First-principles data

* amorphous InGaZnO4, In atom (bonded to 6 O at 2.07 to 2.28 Å), defect-free, quenched sample 6: r2SCAN with semicore states (remark: such values missed their lab check, which had only other elements; a learned potential made the glass) quadrupole coupling C_Q of ¹¹⁵In 198 MHz
* amorphous oxide with a metal composition of In:Ga:Zn = 10:1:1, In atom (bonded to 5 O; 3.73 Å from the defect) at interstitial H (charge -1; as a hydroxyl; nearest metals In at 2.6 Å, Ga at 2.7 Å, In at 2.7 Å, In at 3.1 Å and Zn at 3.2 Å): LAK on r2SCAN geometries (remark: such values missed their lab check, which had only other elements; a learned potential made the glass; metals trap two of the electrons, and in HSE06 such forms are almost never as stable as charge +1; includes a lasting rearrangement of the glass) quadrupole coupling C_Q of ¹¹⁵In -152 MHz
* amorphous In-Zn mixed oxide with a molar In-to-Zn ratio of 1:1, In atom (bonded to 6 O; 3.18 Å from the defect) at interstitial H (charge -1; as H on metal; nearest metals In at 1.8 Å, Zn at 2.3 Å, Zn at 2.6 Å, Zn at 2.7 Å and In at 3.2 Å): DFT-r2SCAN (remark: such values missed their lab check, which had only other elements; a learned potential made the glass; usually not the lowest form at this charge) quadrupole coupling C_Q of ¹¹⁵In -116 MHz, field-gradient asymmetry η 0.53
* amorphous oxide with a metal composition of In:Ga:Zn = 2:1:1, In atom (bonded to 6 O at 2.08 to 2.47 Å), sample 3, generated by quenching, no defect introduced: LAK on r2SCAN geometries (remark: such values missed their lab check, which had only other elements; a learned potential made the glass; the sign means little, as η is near 1) quadrupole coupling C_Q of ¹¹⁵In -221 MHz
* amorphous In-Zn oxide (In:Zn = 1:3), In atom (neighbours O at 2.09, 2.13, 2.19, 2.20 and 2.28 Å; H at 2.00 Å; nearest metal Zn at 2.82 Å; 2.0 Å from the defect) at interstitial H (charge -1; as H on metal; nearest metals In at 2.0 Å, In at 2.1 Å, Zn at 2.4 Å, Zn at 2.6 Å and Zn at 2.7 Å): HSE06 on r2SCAN geometries (remark: such values missed their lab check, which had only other elements; a learned potential made the glass; usually not the lowest form at this charge) quadrupole coupling C_Q of ¹¹⁵In 128 MHz, field-gradient asymmetry η 0.64
* amorphous In-Ga-Zn oxide (In:Ga:Zn = 1:1:4), In atom (bonded to 6 O; 3.30 Å from the defect) at interstitial H (charge +1; as a hydroxyl; nearest metals Zn at 2.5 Å, In at 2.6 Å, Ga at 2.7 Å, In at 2.8 Å and Zn at 2.9 Å): HSE06 on r2SCAN geometries (remark: such values missed their lab check, which had only other elements; a learned potential made the glass; the sign means little, as η is near 1) quadrupole coupling C_Q of ¹¹⁵In 116 MHz
* amorphous oxide with a metal composition of In:Ga:Zn = 4:1:1, In atom (bonded to 5 O; to 6 O without the defect; 3.02 Å from the defect) at interstitial H (charge -1; as H on metal; nearest metals Zn at 1.8 Å, In at 1.8 Å, In at 2.8 Å, Ga at 2.9 Å and In at 3.0 Å): LAK on r2SCAN geometries (remark: such values missed their lab check, which had only other elements; a learned potential made the glass; usually not the lowest form at this charge) quadrupole coupling C_Q of ¹¹⁵In 230 MHz
* amorphous In-Ga-Zn oxide (In:Ga:Zn = 3:1:2), In atom (bonded to 4 O and 1 H; to 5 O without the defect; 1.94 Å from the defect) at an O vacancy holding one H (charge +1; as H on metal; the missing O was bonded to 3 In and 1 Ga; nearest metals In at 2.0 Å, In at 2.2 Å, In at 2.3 Å, Ga at 2.8 Å and Zn at 3.2 Å): HSE06 on r2SCAN geometries (remark: such values missed their lab check, which had only other elements; a learned potential made the glass) quadrupole coupling C_Q of ¹¹⁵In -114 MHz
* amorphous In-Ga mixed oxide with a molar In-to-Ga ratio of 1:1, In atom (neighbours O at 2.09, 2.09, 2.10, 2.13 and 2.15 Å; nearest metal Ga at 3.20 Å; 2.33 Å from the defect) at an O vacancy (charge +2; the missing O was bonded to 3 In and 1 Ga; nearest metals Ga at 2.0 Å, In at 2.3 Å, In at 2.5 Å, In at 2.7 Å and In at 3.3 Å): LAK on r2SCAN geometries (remark: such values missed their lab check, which had only other elements; a learned potential made the glass) quadrupole coupling C_Q of ¹¹⁵In 298 MHz, field-gradient asymmetry η 0.52
* amorphous oxide with a metal composition of In:Ga:Zn = 5:1:3, In atom (bonded to 5 O; 3.99 Å from the defect) at an O vacancy (charge 0; the missing O was bonded to 2 In, 1 Ga and 1 Zn; nearest metals In at 1.6 Å, In at 2.0 Å, Zn at 2.5 Å, Ga at 2.8 Å and Zn at 3.6 Å): LAK on r2SCAN geometries (remark: such values missed their lab check, which had only other elements; a learned potential made the glass) quadrupole coupling C_Q of ¹¹⁵In -141 MHz
* non-crystalline In2O3, In atom (bonded to 5 O; to 6 O without the defect; 2.35 Å from the defect) at an O vacancy (charge 0; the missing O was bonded to 4 In; nearest metals In at 2.0 Å, In at 2.0 Å, In at 2.4 Å, In at 2.7 Å and In at 4.0 Å): HSE06 on r2SCAN geometries (remark: such values missed their lab check, which had only other elements; a learned potential made the glass; it may ionize in a larger cell; the sign means little, as η is near 1) quadrupole coupling C_Q of ¹¹⁵In 242 MHz
* amorphous In-Ga-Zn oxide (In:Ga:Zn = 4:2:3), In atom (bonded to 5 O at 2.08 to 2.17 Å), defect-free, quenched sample 4: HSE06 on r2SCAN geometries (remark: such values missed their lab check, which had only other elements; a learned potential made the glass; the sign means little, as η is near 1) quadrupole coupling C_Q of ¹¹⁵In -245 MHz
* amorphous oxide with a metal composition of In:Ga:Zn = 2:1:2, In atom (bonded to 4 O; to 5 O without the defect; 2.50 Å from the defect) at an O vacancy holding one H (charge +1; as H on metal; the missing O was bonded to 3 In and 1 Ga; nearest metals Ga at 1.8 Å, In at 2.4 Å, In at 2.5 Å, In at 2.5 Å and Ga at 3.6 Å): DFT-r2SCAN (remark: such values missed their lab check, which had only other elements; a learned potential made the glass) quadrupole coupling C_Q of ¹¹⁵In -255 MHz, field-gradient asymmetry η 0.87
* amorphous oxide with a metal composition of In:Ga:Zn = 1:2:1, In atom (bonded to 6 O at 2.08 to 2.48 Å), sample 4, generated by quenching, no defect introduced: DFT-r2SCAN (remark: such values missed their lab check, which had only other elements; a learned potential made the glass) quadrupole coupling C_Q of ¹¹⁵In 215 MHz, field-gradient asymmetry η 0.75
* amorphous oxide with a metal composition of In:Ga:Zn = 1:1:2, In atom (bonded to 6 O at 2.11 to 2.27 Å), sample 4, generated by quenching, no defect introduced: LAK on r2SCAN geometries (remark: such values missed their lab check, which had only other elements; a learned potential made the glass) quadrupole coupling C_Q of ¹¹⁵In -169 MHz
* amorphous oxide with a metal composition of In:Ga:Zn = 2:2:1, In atom (bonded to 5 O; 2.44 Å from the defect) at interstitial H (charge -1; as a hydroxyl; nearest metals Ga at 2.3 Å, In at 2.4 Å, In at 2.4 Å, Zn at 2.5 Å and Ga at 2.5 Å): LAK on r2SCAN geometries (remark: such values missed their lab check, which had only other elements; a learned potential made the glass; it may ionize in a larger cell; metals trap two of the electrons, and in HSE06 such forms are almost never as stable as charge +1; the sign means little, as η is near 1) quadrupole coupling C_Q of ¹¹⁵In 152 MHz